Calculated properties

compound, space group, case, theory, remark, result
φ-AgIn2, I4/mcm, "Cd substituting for Ag, 12.5% Cd", DFT-PBEsol, -, density of states within about 0.4 eV of the Fermi energy 0.377 states/eV per atom
Cr₄AuGaC₂, P-6m2, "Se-on-C substitution, site fraction 1/8", r²SCAN+rVV10, "doubtful: the cells may be in different spin or electronic states, so their differences needn't come from the stated change", density of states within about 0.4 eV of the Fermi energy 0.772 states/eV per atom
Y₃MoC₃, Cmcm, "neutral Mo-on-Y antisite (site 1 of 2), 28 atoms/cell", HSE12s, -, density of states within about 0.4 eV of the Fermi energy 0.272 states/eV per atom
FeAg₃F₇, Cmmm, "neutral missing F atom (4-fold site), 33 atoms/cell", rMS-RPBEl, "not the ground state; doubtful: the average over energy may be far from the value at the Fermi level itself, and can even change the other way", density of states within about 0.4 eV of the Fermi energy 0.349 states/eV per atom; spin polarisation near the Fermi level 39.70 %
Sr₂CaCu₂, P4/mbm, "Cd-on-Ca substitution, site fraction 1/6", WC, -, density of states within about 0.4 eV of the Fermi energy 0.633 states/eV per atom
Pt₂AuZn₆, C2/m, "Ag-on-Zn substitution (next to 3 Au, 4 Pt and 5 Zn), site fraction 1/24", DFT (r2SCAN), -, density of states within about 0.4 eV of the Fermi energy 0.256 states/eV per atom
Sr₂AgCu₃P₄, P-4m2, "neutral Cu-on-P antisite (site 1 of 3), 30 atoms/cell", vdW-DF2, -, density of states within about 0.4 eV of the Fermi energy 0.323 states/eV per atom
Cu3Au-type Pt₃Sn, -, "Zn-on-Pt substitution, site fraction 1/24", WC, -, density of states within about 0.4 eV of the Fermi energy 0.333 states/eV per atom
Sc₈C₃O, R-3m, "Zr-on-Sc substitution (next to 3 C), site fraction 1/16", HISS, -, density of states within about 0.4 eV of the Fermi energy 0.452 states/eV per atom
L12 Pt3In, Pm-3m, "Sb substituting for In, 1 in 8", hybrid DFT (HSE06), -, density of states within about 0.4 eV of the Fermi energy 0.518 states/eV per atom
FeIrO₄, I4₁md, "neutral missing Ir atom, 24 atoms/cell", mBEEF, -, density of states within about 0.4 eV of the Fermi energy 0.382 states/eV per atom; spin polarisation near the Fermi level 12.86 %; net μ_spin per cell 1.151 μB; largest atomic spin magnetic moment 1.950 μB
pentatantalum trisilicide, Fmmm, "Au-on-Si substitution (10-fold site), site fraction 1/12", DFT (r2SCAN), -, density of states within about 0.4 eV of the Fermi energy 0.294 states/eV per atom